ordered Ge0.875Sn0.125 (space group No. 156) ((0001) biaxial strain, ε = +1.5%) was studied in DFT-PBE, where its lowest optical phonon frequency at Γ (imaginary shown as negative) equals 39.30 cm-1. Within PET-OMat-S (machine-learned potential), intermetallic Fe5Co6Pt2Cu (space group No. 99) is found to have a lowest optical phonon frequency at Γ (imaginary shown as negative) of 47.28 cm-1. Within PET-OMat-S (machine-learned potential), a sheet of CuBr is found to have a lowest optical phonon frequency at Γ (imaginary shown as negative) of 47.26 cm-1. NaInCl4 (sodium tetrachloroindate) (space group No. 166) was studied in DFT-PBEsol, where its lowest optical phonon frequency at Γ (imaginary shown as negative) equals -75.06 cm-1. ordered W0.5Mo0.5N (space group No. 25) was studied in DFT-PBE, where its lowest optical phonon frequency at Γ (imaginary shown as negative) equals 97.30 cm-1. Within vdW-DF-C09, zincblende aluminum nitride ((111) biaxial strain, ε = +1%) is found to have a lowest optical phonon frequency at Γ (imaginary shown as negative) of 633.4 cm-1. Within PET-OMat-S (machine-learned potential), Mg2MnFeO6 (space group P4/mmm) is found to have a lowest optical phonon frequency at Γ (imaginary shown as negative) of -321.8 cm-1. Within DFT-PBE, TiNbC2 (space group P-6m2) is found to have a lowest optical phonon frequency at Γ (imaginary shown as negative) of 140.0 cm-1. CuAu-ordered In0.5Ga0.5Sb (space group No. 115) ((001) biaxial strain, ε = -1%) was studied in PBE+D3(BJ), where its lowest optical phonon frequency at Γ (imaginary shown as negative) equals 37.19 cm-1. the cesium lithium gallium chloride Cs2LiGaCl6 (space group No. 225) was studied in DFT-PBEsol, where its lowest optical phonon frequency at Γ (imaginary shown as negative) equals 56.86 cm-1. Within PET-OMat-S (machine-learned potential), hcp cobalt is found to have a lowest optical phonon frequency at Γ (imaginary shown as negative) of 154.0 cm-1. Within DFT-PBEsol, ordered Ga0.25Al0.75N (space group No. 215) (+3.6% [001]/[110] shear strain) is found to have a lowest optical phonon frequency at Γ (imaginary shown as negative) of 241.4 cm-1.